First-principles data

| Compound | Symmetry | Case | Functional | Remark | Result |
|---|---|---|---|---|---|
| Ga1 Hf3 N2 | Immm, No. 71 | - | DFT (PBEsol) | - | lowest zone-center optical phonon frequency (negative if imaginary) -37.42 cm⁻¹ |
| Cu8 Ga1 | I4/mmm, No. 139 | - | HSE06 hybrid DFT | - | formation energy from the elements -0.06 eV atom⁻¹ |
| In1 P1 Pd5 | P4/mmm, No. 123 | - | AM05 | - | formation energy from the elements -0.61 eV atom⁻¹ |
| Ga1 V1 | Cmcm, No. 63 | +1.5% (001) biaxial strain, out-of-plane dimension fixed | HSE06 hybrid DFT | without LO-TO splitting | ω_max(Γ) 314 cm⁻¹ |
| Au1 Se2 Y1 | C2/m, No. 12 | - | DSH | - | computed smallest direct gap 3.512 eV |
| ordered Y2S2Te0.5Se0.5 | C2/m, No. 12 | - | PET-OMat-S (machine-learned potential) | - | volume 29.1 Å³ per atom |
| K3 Na1 Se4 Zr1 | P-43m, No. 215 | - | r2SCAN meta-GGA | - | mass per unit volume 1.981 g/cm³; mean nearest-neighbour (NN) spacing 2.933 Å; cell length a 7.713 Å; mean distance d_avg of the 4 nearest atoms from the K site 3.166 Å |
| Au1 In3 Ni2 | Cmmm, No. 65 | - | HISS | - | density of states N(E) averaged over approximately EF ± 0.2 eV 0.346 states/eV per atom |
| P1 Se1 Sn1 | Immm, No. 71 | - | HSE06 hybrid DFT | - | formation energy from the elements 0.06 eV atom⁻¹ |
| Cd1 Li1 Na1 O4 Ti1 | I-4, No. 82 | - | DFT (PBEsol) | - | static εr 8.1 |
| C2 Co4 Cu1 Fe1 Sc2 | I4/mmm, No. 139 | - | rev-vdW-DF2 | - | volume 11.1 Å³ per atom |
| ScHf3Ti2 | P-62m | - | r2SCAN meta-GGA | - | mass per unit volume 8.942 g/cm³; mean nearest-neighbour (NN) spacing 3.033 Å; cell length a 5.448 Å; unit-cell parameter c 4.884 Å; mean distance d_avg of the 12 nearest atoms from the Ti site 3.084 Å |
| Bi1 Cu1 O8 W2 | P1, No. 1 | - | HSE06 hybrid DFT | without LO-TO splitting | ω_max(Γ) 929 cm⁻¹ |
| TiWCu2Ge4 | P4mm | - | DFT (PBEsol) | - | incompressibility 153 GPa |
| hexagonal zinc telluride | P6_3mc, No. 186 | uniaxial [0001] strain of +1.5% | DFT-LDA | - | energy difference ΔE with respect to the unstrained lattice 1.605 meV per atom; σ (uniaxial, tension positive) 1.456 GPa |
| Fe1 Ga1 | Pm-3m, No. 221 | - | r²SCAN+SOC | - | density of states N(E) averaged over approximately EF ± 0.2 eV 1.001 states/eV per atom; maximum site-projected spin moment 2.423 μ_B; largest magnitude of the atomic orbital moment μL 0.079 μ_B |